Simulation summary

According to PBEsol, In₃AlGa₂N₆ (P31m, #157) has a formation energy of -0.35 eV/atom.
At the PBEsol level, MgCdZn2O4 (Pm) shows a bulk modulus of 126 GPa.
At the LDA level, a two-dimensional (2D) nanosheet of GeBi₂Te₄ (R3m, #160) (1 layer) (remark: doubtful) shows an electron affinity of 5.15 eV.
At the PBEsol level, the (110) surface of GeSiO4 (C2221) (5.0 Å film) shows an ionization energy of 8.46 eV.
According to PET-OMAD-S (machine-learned potential), NbGeCSi (P3m1, #156) has a volume of 16.1 Å³/atom.
At the r2SCAN level, a sheet of GeSb2Te4 shows a lattice constant a of 4.243 Å and a height between the outermost atoms of 11.13 Å.
According to PBE, a cristobalite-like boron arsenate(100) slab (4.6 Å film) has a mean distance to the nearest neighbour of 1.494 Å, a distance between the film's outermost nuclei of 3.084 Å and a shortest distance between two atoms of 1.414 Å.
According to PBE, Sc₂InGaO₆ (R3, #146) has a mean electron effective mass of 0.43 m_e.